DFT results

Crystal & Symmetry & Case & Method & Remark & Result \\
\hline
B$_2$Mn & P6/mmm & - & PBE & not the ground state; without LO-TO splitting & top optical phonon 871 cm⁻¹ \\
Fe2NiNO & I4mm & -1.6% biaxial strain in the (100) plane & PBE & - & net moment 1.36 μB per atom \\